Calculations on a neutral vacant carbon site ($\mathrm{Va_{C}}$) in CGe$_{5}$Si$_{2}$ (Cmm2) (32-atom cell, from the pure elements) with optPBE-vdW (remark: doubtful: it includes the strain energy of another functional's geometry) yield a formation enthalpy of -0.79 eV. With DFT-PBEsol, we obtain for a substitutional indium impurity at the silver site ($\mathrm{In_{Ag}}$) in Ag$_{2}$Ti (P6/mmm) (1 in 18) an energy of substitution of -0.63 eV. With DFT (r2SCAN), we obtain for CaPb$_{2}$S$_{2}$SnTe$_{2}$ (P2/m) (remark: doubtful: the cell's symmetry or starting geometry may have kept it from a lower structure) a ΔE$_{f}$ of -0.83 eV atom⁻¹. Calculations on Hf$_{6}$In$_{2}$S(111) surface (Fm-3m) (5.3 Å film) with DFT-PBEsol yield a surface formation energy of 1.98 J m-2. With DFT-PBEsol, we obtain for AuBr$_{4}$Cs$_{5}$ (I4/mmm) a frequency of the lowest Γ-point optical mode (negative values denote imaginary frequencies) of 12.99 cm⁻¹. With mBEEF, we obtain for BaAl2S4 (P4/nbm) (remark: doubtful) a directional harmonic mean hole mass ⟨1/m$_{h}$*⟩⁻¹ of 1.201 mₑ. With MS-PBEl, we obtain for a (001) film of Ca4Sn2N (about 7 Å thick (on the ordered crystal's own axes), with Sr for the outermost Ca) a work function φ of 2.61 eV. With hybrid DFT (HSE06), we obtain for Cd substituting for Ag in CaMgAgGa (F-43m) (1 in 8) a density of states within about 0.4 eV of the Fermi energy of 0.347 states/eV per atom.